| crystal | symmetry | system | theory | remark | lattice thermal conductivity at 300 K (perpendicular to c) [W/(m K)] | lattice thermal conductivity at 300 K (along c) [W/(m K)] |
|---|---|---|---|---|---|---|
| 4H-silicon carbide | P6₃mc | substitutional Ru impurity at the C site, 4H, C(k) site, neutral charge state, defect concentration 1×10²⁰ cm⁻³ | PBEsol (partly with r2SCAN force constants) + T-matrix and Boltzmann transport | the same calculation in r2SCAN missed its lab check; from a small supercell, whose images affect the defect strongly | 149 | 133 |